DFT results

substitutional N on the O site in amorphous Ga-Zn-O (Ga:Zn = 1:1) | DFT-HSE06 (remark: a learned potential made the glass; not checked against measurements, and a related check on crystals missed; a single hole may be bound too weakly) | standard deviation over sites of the effective correlation energy U 0.37 eV